DFT results

## bare wurtzite ZnO(10-10), ordered monolayer of the phosphonic acid C6H7O3P (R-PO(OH)2 → RPO3H* + H*, R = phenyl, H* on a surface anion), 2.39 molecules per nm², 2 per cell
optB88-vdW on rev-vdW-DF2 geometries results
remark: this kind of calculation missed its lab check; such changes were mostly too negative; protons moved, so the layer isn't quite the equation's product
surface-dipole contribution to the work function change on coating (vacuum-level step, no band bending): -0.17 eV

## adsorbed Y monomer on TiN(111) precovered with one monolayer of O in the positions of the next N atoms
RPBE results
remark: the same calculation in r2SCAN+rVV10 missed its lab check on metal adatoms; an idealized termination
E_ads (vs. isolated atom, negative = bound): -5.627 eV

## OH on Se's site in free-standing monolayer GeSe (puckered)
HSE06 results
most positive stable charge state: 1 e
lowest stable charge state: -1 e

## Si (Fd-3m), Ag interstitial at the 90° Shockley partial dislocation, Burgers vector 1/6⟨112⟩, line along ⟨110⟩, glide plane (111), core structure: glide set, with the single-period reconstruction, one defect per 15.4 Å of line
HSE06 on r2SCAN geometries results
remark: the same calculation in r2SCAN missed its lab check; the clean core has a lower form, which was corrected for
defect–dislocation binding energy for q = +1, positive for attraction: 1.00 eV

## intermediate of the gas-phase protolysis Sc(Me-amd)Cp2 + HCl → ScCp2Cl + HMe-amd, singlet, whose only reacting bonds are the old Sc-N and the new H-N; HMe-amd: N,N'-dimethylacetamidine, Me-amd: N,N'-dimethylacetamidinate
ωB97M-V//ωB97X-D3(BJ) results
remark: not checked against measurements
H_rel (298 K, separated reactants as zero): -38.4 kJ/mol

## ZrC (Fm-3m), B at a vacancy trap on the C sublattice
RPBE on rescaled r2SCAN geometries results
remark: not checked against measurements
base-10 logarithm of the number of vacancies per host atom needed to bind half of the boron atoms at 100 °C: -29.4
base-10 logarithm of the number of vacancies per host atom needed to bind half of the boron atoms at 400 °C: -16.1
base-10 logarithm of the number of vacancies per host atom needed to bind half of the boron atoms at 800 °C: -10.0

## Ni2Si (Pnma), zinc diffusion via vacancies, on Ni's site, paired with a vacancy of Ni, axes b < a < c
r2SCAN results
Q_B(Zn, TS) from Bader charge analysis: 0.27 e
m_Zn at the TS: 0 Bohr magnetons
relaxation volume at the saddle point: 2.9 Å³
shortest Zn-Si interatomic distance at the saddle point: 2.40 angstrom
shortest Zn-Ni interatomic distance at the saddle point: 2.50 angstrom

## acid hydrolysis of the Si–Ge bond in the SiGe cluster model SiH(GeH3)(OH)-GeH3 by aqueous H3O⁺, 3 further explicit waters, etchant at 1 mol/L, direct path with no adduct
r2SCAN-D4/SMD//B3LYP-D4 results
remark: this method missed its lab check; probably too high, as the hydronium must stay beside the bond; ωB97M-V's barriers for Ge and SiGe are far above those from measured etch rates
Gibbs free energy of activation ΔG‡ at 25 °C for the greatest climb from the reactants or any previously reached minimum: 132.7 kJ/mol
log₁₀(k_TST/s⁻¹) per bond (25 °C, [etchant] = 1 M): -10.5